At the DFT-r2SCAN level, platinum dialuminide (space group Fm-3m, #225) (CaF2-type, under uniaxial tensile stress along [111]) (remark: past the first instability in r2SCAN) shows a stored elastic energy at 17.5% elongation of 156.2 meV/atom, a stored elastic energy at 20% elongation of 192.8 meV/atom, a stored elastic energy at 22.5% elongation of 230.3 meV/atom, a stored elastic energy at 25% elongation of 269.6 meV/atom, a stored elastic energy at 27.5% elongation of 310.2 meV/atom and a stored elastic energy at 30% elongation of 351.6 meV/atom.

According to DFT-r2SCAN, titanium mononitride (space group Fm-3m, #225) (under [110] uniaxial tensile stress) (remark: past the first instability in r2SCAN) has a stored elastic energy at 30% elongation of 655.7 meV/atom, a stored elastic energy at 32.5% elongation of 729.3 meV/atom, a stored elastic energy at 35% elongation of 803.1 meV/atom, a stored elastic energy at 37.5% elongation of 876.8 meV/atom, a stored elastic energy at 40% elongation of 950.0 meV/atom and a stored elastic energy at 42.5% elongation of 1022.6 meV/atom.

At the DFT-r2SCAN level, GaAs (space group F-43m) (in tension along [110], other stresses relaxed) shows a stored elastic energy at 1% elongation of 0.9 meV/atom, a stored elastic energy at 2.5% elongation of 5.1 meV/atom, a stored elastic energy at 5% elongation of 19.5 meV/atom, a stored elastic energy at 7.5% elongation of 41.7 meV/atom, a stored elastic energy at 10% elongation of 70.1 meV/atom and a stored elastic energy at 12.5% elongation of 103.5 meV/atom.

According to DFT-r2SCAN, Ir (space group Fm-3m) (in tension along [111], other stresses relaxed) (remark: past the first instability in r2SCAN) has a stored elastic energy at 10% elongation of 223.9 meV/atom, a stored elastic energy at 12.5% elongation of 323.4 meV/atom, a stored elastic energy at 15% elongation of 427.9 meV/atom, a stored elastic energy at 17.5% elongation of 533.9 meV/atom, a stored elastic energy at 20% elongation of 639.2 meV/atom and a stored elastic energy at 22.5% elongation of 741.8 meV/atom.

According to DFT-r2SCAN, nickel monoaluminide (space group Pm-3m, #221) (under [100] uniaxial tensile stress) has a stored elastic energy at 30% elongation of 181.2 meV/atom, a stored elastic energy at 32.5% elongation of 213.3 meV/atom, a stored elastic energy at 35% elongation of 250.4 meV/atom and a stored elastic energy at 37.5% elongation of 292.2 meV/atom.

According to DFT-r2SCAN, an ordered alloy with C on 1 of 8 P sites in InP (space group F-43m) (neutral In8P7C cell of symmetry F-43m, in tension along [111], other stresses relaxed) has a stored elastic energy at 1% elongation of 0.8 meV/atom, a stored elastic energy at 2.5% elongation of 4.7 meV/atom, a stored elastic energy at 5% elongation of 18.6 meV/atom, a stored elastic energy at 7.5% elongation of 41.6 meV/atom, a stored elastic energy at 10% elongation of 73.0 meV/atom and a stored elastic energy at 12.5% elongation of 111.5 meV/atom.

According to DFT-r2SCAN, SiC (space group F-43m) (in shear on (111) along [-1-12], other stresses relaxed) has a stored elastic energy under 21% shear deformation of 276.2 meV/atom, a stored elastic energy under 24.5% shear deformation of 379.9 meV/atom, a stored elastic energy under 28% shear deformation of 496.3 meV/atom, a stored elastic energy under 30.4% shear deformation of 579.7 meV/atom, a stored elastic energy under 31.5% shear deformation of 620.1 meV/atom and a stored elastic energy under 32.4% shear deformation of 650.5 meV/atom.

At the DFT-r2SCAN level, aluminum nitride (space group P6$_3$mc, #186) (B4 structure, tensile axis ∥ [2-1-13], uniaxial stress state) shows a stored elastic energy at 15% elongation of 195.7 meV/atom, a stored elastic energy at 17.5% elongation of 256.3 meV/atom, a stored elastic energy at 20% elongation of 321.2 meV/atom, a stored elastic energy at 22.5% elongation of 388.7 meV/atom, a stored elastic energy at 24.2% elongation of 433.5 meV/atom and a stored elastic energy at 25% elongation of 456.5 meV/atom.

At the DFT-r2SCAN level, silicon dioxide (space group P3$_1$21, #152) (α-quartz phase, sheared on the (01-11) plane in the [-12-1-3] direction, remaining stresses relaxed to zero) (remark: the indices depend on the axes' setting, which may be turned 180° about c from the usual one) shows a stored elastic energy under 42% shear deformation of 263.4 meV/atom, a stored elastic energy under 43% shear deformation of 277.6 meV/atom, a stored elastic energy under 43.8% shear deformation of 289.8 meV/atom, a stored elastic energy under 44.6% shear deformation of 304.1 meV/atom and a stored elastic energy under 45.5% shear deformation of 312.8 meV/atom.

At the DFT-r2SCAN level, an ordered alloy with B on 1 of 16 Si sites in silicon (space group Fd-3m, #227) (cell formula Si$_{15}$B, SG F-43m, charge 0, shear plane (111), shear direction [11-2], other σ$_{ij}$ = 0) shows a stored elastic energy under 42% shear deformation of 354.8 meV/atom.

At the DFT-r2SCAN level, boron arsenide (space group F-43m, #216) (sheared along [-1-12] on (111), cell otherwise free to relax) shows a stored elastic energy under 1.4% shear deformation of 1.0 meV/atom, a stored elastic energy under 3.5% shear deformation of 6.6 meV/atom, a stored elastic energy under 7% shear deformation of 26.9 meV/atom, a stored elastic energy under 10.5% shear deformation of 61.5 meV/atom, a stored elastic energy under 14% shear deformation of 110.9 meV/atom and a stored elastic energy under 17.5% shear deformation of 174.8 meV/atom.

According to DFT-r2SCAN, molybdenum disilicide (space group I4/mmm, #139) (C11b phase, under uniaxial tensile stress along [111]) (remark: past the first instability in r2SCAN) has a stored elastic energy at 18.8% elongation of 431.2 meV/atom and a stored elastic energy at 20% elongation of 468.6 meV/atom.

According to DFT-r2SCAN, gold (space group Fm-3m, #225) (under [100] uniaxial tensile stress) (remark: past the first instability in r2SCAN) has a stored elastic energy at 10% elongation of 22.9 meV/atom, a stored elastic energy at 12.5% elongation of 37.3 meV/atom, a stored elastic energy at 15% elongation of 55.2 meV/atom, a stored elastic energy at 17.5% elongation of 76.4 meV/atom, a stored elastic energy at 20% elongation of 100.5 meV/atom and a stored elastic energy at 22.5% elongation of 127.0 meV/atom.

According to DFT-r2SCAN, tungsten (space group Im-3m, #229) (sheared along [11-1] on (112), cell otherwise free to relax) has a stored elastic energy under 1.4% shear deformation of 1.7 meV/atom, a stored elastic energy under 3.5% shear deformation of 10.5 meV/atom, a stored elastic energy under 7% shear deformation of 40.6 meV/atom, a stored elastic energy under 10.5% shear deformation of 87.8 meV/atom, a stored elastic energy under 14% shear deformation of 147.7 meV/atom and a stored elastic energy under 17.5% shear deformation of 215.4 meV/atom.

At the DFT-r2SCAN level, Ga2O3 (space group C2/m) (β-gallia-type structure, axes b < c < a, β = 104°, in shear on (100) along [011], other stresses relaxed) shows a stored elastic energy under 21% shear deformation of 126.9 meV/atom, a stored elastic energy under 21.9% shear deformation of 137.6 meV/atom and a stored elastic energy under 22.3% shear deformation of 142.9 meV/atom.

According to DFT-r2SCAN, tantalum mononitride (space group P-6m2, #187) (structure type WC, shear plane (11-22), shear direction [-1-123], other σ$_{ij}$ = 0) has a stored elastic energy under 21% shear deformation of 476.0 meV/atom, a stored elastic energy under 24.5% shear deformation of 644.7 meV/atom, a stored elastic energy under 28% shear deformation of 832.1 meV/atom, a stored elastic energy under 29.8% shear deformation of 927.9 meV/atom and a stored elastic energy under 31.5% shear deformation of 1029.2 meV/atom.

According to DFT-r2SCAN, aluminum oxide (space group R-3c, #167) (corundum lattice, balanced biaxial tensile strain parallel to (11-20), unconstrained out of plane) has a strain energy E$_s$ at biaxial strain ε = 0.8% of 1.8 meV/atom, a strain energy E$_s$ at biaxial strain ε = 2% of 11.0 meV/atom, a strain energy E$_s$ at biaxial strain ε = 4% of 41.9 meV/atom, a strain energy E$_s$ at biaxial strain ε = 6% of 89.3 meV/atom and a strain energy E$_s$ at biaxial strain ε = 8% of 149.6 meV/atom.

At the r2SCAN+rVV10 level, carbon (space group P6$_3$/mmc, #194) (graphite-type structure, uniaxial tension along [0001], all other stress components relaxed) shows a stored elastic energy at 1% elongation of 0.1 meV/atom, a stored elastic energy at 2.5% elongation of 0.6 meV/atom, a stored elastic energy at 5% elongation of 2.3 meV/atom, a stored elastic energy at 7.5% elongation of 4.6 meV/atom, a stored elastic energy at 10% elongation of 7.4 meV/atom and a stored elastic energy at 12.5% elongation of 10.4 meV/atom.

According to DFT-r2SCAN, LN (space group R3c, #161) (LiNbO$_3$-type crystal, [10-10] tensile test, cell otherwise free to relax) has a stored elastic energy at 1% elongation of 0.5 meV/atom, a stored elastic energy at 2.5% elongation of 3.2 meV/atom, a stored elastic energy at 5% elongation of 12.2 meV/atom, a stored elastic energy at 7.5% elongation of 25.6 meV/atom, a stored elastic energy at 8.8% elongation of 33.5 meV/atom and a stored elastic energy at 10% elongation of 41.6 meV/atom.

According to DFT-r2SCAN, silicon nitride (space group P6$_3$/m, #176) (β-Si$_3$N$_4$-type phase, (01-10)[2-1-10] slip system, shear with all other strains free to relax) has a stored elastic energy under 1.4% shear deformation of 0.8 meV/atom, a stored elastic energy under 3.5% shear deformation of 4.9 meV/atom, a stored elastic energy under 7% shear deformation of 19.5 meV/atom, a stored elastic energy under 10.5% shear deformation of 44.1 meV/atom, a stored elastic energy under 14% shear deformation of 78.5 meV/atom and a stored elastic energy under 17.5% shear deformation of 122.1 meV/atom.

According to DFT-r2SCAN, niobium metal (space group Im-3m, #229) (under [110] uniaxial tensile stress) has a stored elastic energy at 1% elongation of 0.2 meV/atom, a stored elastic energy at 1.75% elongation of 0.7 meV/atom and a stored elastic energy at 2.5% elongation of 1.3 meV/atom.

At the DFT-r2SCAN level, Mo (space group Im-3m) (in biaxial tension in (111), equal strains in the plane, free along its normal) shows a strain energy E$_s$ at biaxial strain ε = 0.8% of 2.5 meV/atom, a strain energy E$_s$ at biaxial strain ε = 2% of 15.5 meV/atom and a strain energy E$_s$ at biaxial strain ε = 4% of 61.6 meV/atom.

According to DFT-r2SCAN, copper (space group Fm-3m, #225) (sheared along [1-10] on (110), cell otherwise free to relax) has a stored elastic energy under 1.4% shear deformation of 0.2 meV/atom, a stored elastic energy under 3.5% shear deformation of 1.3 meV/atom, a stored elastic energy under 7% shear deformation of 4.8 meV/atom, a stored elastic energy under 10.5% shear deformation of 10.1 meV/atom, a stored elastic energy under 12.2% shear deformation of 13.2 meV/atom and a stored elastic energy under 14% shear deformation of 16.4 meV/atom.

At the DFT-r2SCAN level, gallium(III) nitride (space group P6$_3$mc, #186) (B4 structure, fully relaxed (pure) shear in the (11-20)[0001] system) (remark: past the first instability in r2SCAN) shows a stored elastic energy under 35% shear deformation of 393.3 meV/atom, a stored elastic energy under 36.8% shear deformation of 428.2 meV/atom, a stored elastic energy under 38.5% shear deformation of 460.4 meV/atom and a stored elastic energy under 39.4% shear deformation of 475.9 meV/atom.